Computed values

With r²SCAN, we obtain for CdSn3S3Te (R3m) an E_f of -0.39 eV atom⁻¹. Calculations on cadmium tin phosphide chalcopyrite ((100)-plane biaxial strain: -2%) with HSE06 yield an electron band mass of 0.09 m₀. As measured, unstrained CdSnP2 (chalcopyrite, I-42d) has an electron mass of 0.036 m_e (300 K). Calculations on Ag₃Bi₂Cu₂Ni (#160) with WC (remark: doubtful: it includes the strain energy of another functional's geometry) yield an E_f of 0.20 eV atom⁻¹. Calculations on C₄H₉PO₄S (#7) with rVV10 yield an E_f of -0.52 eV atom⁻¹. With PBEsol, we obtain for BTO (BaTiO₃) (#156) an E_f of -2.73 eV atom⁻¹. As measured, BaTiO3 (P4mm) has a formation enthalpy of -1659.8 kJ/mol (298 K). Calculations on β-tin monosulfide (#63) ((010)-plane biaxial strain: -2%) with mBJ yield an electron band mass of 0.30 m₀. Measurements on unstrained SnS (Pnma) find an electron mass of 0.45 m_e (density-of-states, approximate). With LDA, we obtain for InTe (Fm-3m) a density of states N(E) averaged over approximately E_F ± 0.2 eV of 0.433 states/eV per atom and a Fermi velocity averaged over the Fermi surface of 10.70 10⁵ m/s. Calculations on rocksaline MgMoN₂ (uniaxial strain ε = -0.5% along [112̄0]) with r²SCAN yield a computed direct band gap of 1.752 eV. Calculations on ordered inverse spinel zinc orthotitanate ((001)-plane biaxial strain: +1.5%) with DSH yield a computed band gap of 5.41 eV. In experiments on unstrained Zn2TiO4 (cubic inverse spinel, Fd-3m), the optical gap is 3.56 eV (direct Tauc plot, phase assigned within multiphase powder, diffuse reflectance Tauc plot). Calculations on CoH₆Sn (#148) with r²SCAN yield a ρ of 4.665 g/cm3, an average nearest-neighbor distance of 1.597 Å, an a-axis lattice constant of 4.405 Å, a c of 11.67 Å and an avg. NN distance at the H site (2 neighbors) of 1.736 Å. With PET-MAD-S 1.6 (machine-learned potential), we obtain for Nb7Mo (P4/mmm) (+1.5% biaxial strain in the (110) plane, other dimensions held) a strain energy per atom of 5.795 meV/atom and an average of the two in-plane principal stresses (tension taken as positive) of 3.493 GPa. Calculations on TaNi2 (Fd-3m) with PBEsol yield an E_f of -0.26 eV atom⁻¹. Calculations on S₆Sn₂Ta (#148) with rVV10 yield a bulk modulus K of 37 GPa. Calculations on Fe₃Sn₄ (#12) with PBEsol yield a magnetic moment of 0.00 μB/atom. Calculations on F₆WY (#225) with WC yield a V/N of 18.4 Å³/atom. With rev-vdW-DF2, we obtain for Pb₃S₄Sn (#25) (uniaxial strain ε = -1.2% along [010]) a longest Sn–X distance (X = first-shell neighbor) of 3.235 Å and an average transverse strain of 0.354 %. Calculations on AlCo₄Pt₄ (#139) with LDA yield a bulk modulus K of 235 GPa. With PBEsol, we obtain for GaInS₃ (#169) (pressure: 1.5 GPa) an electron band mass of 0.21 m₀. With PBEsol, we obtain for CrCuPt₆ (#225) (pressure: 2 GPa) (remark: doubtful) a density of states N(E) averaged over approximately E_F ± 0.2 eV of 1.116 states/eV per atom. Calculations on Lu4Pd5In (P4/mmm) with HSE06 yield a computed band gap of 0.00 eV. With r²SCANh, we obtain for LaO₂TeY (#107) a computed direct band gap of 3.283 eV. Calculations on GeO₆V₂ (#12) (ferromagnetic) with MS-B86bl yield a magnetic moment of 0.22 μB/atom. Calculations on AuCu3-type In₃Tm with PBEsol yield a density of states N(E) averaged over approximately E_F ± 0.2 eV of 2.997 states/eV per atom, a Fermi velocity averaged over the Fermi surface of 1.176 10⁵ m/s, a spin polarization near E_F of -87.28 % and a highest spin magnetic moment among all atomic sites of 1.248 μ_B. With HSE06, we obtain for BaO₉Zr₄ (#59) a computed direct band gap of 6.091 eV.